DFT results

| formula | space group | system | theory | freestanding-film absorptance A(589 nm) [%] | freestanding-film absorptance A(193 nm) [%] |
|---|---|---|---|---|---|
| ScAgSn (11-20) surface | P-6m2 | 9.3-Å-thick slab | r²SCAN | 17.19 | 10.43 |